| Compound | Case | Method | Remark | Molecular adsorption energy (negative if bound) [eV] |
|---|---|---|---|---|
| a-SiO2 with a surface OH coverage of 4.1 per nm² | MoO2Cl2 adsorbed on a full inhibitor layer of trimethoxy(phenyl)silane (bound by SiPh(OMe)3 + H* → SiC8H11O2* + CH4O; 2.1 per nm²), less one molecule per cell,, in-plane cell area 1.45 nm² | optB88-vdW//r2SCAN+rVV10 | not checked against measurements; one patch of a glass that a learned potential made; the reference layer relaxed to a lower form; the slab has a lower form | -1.07 |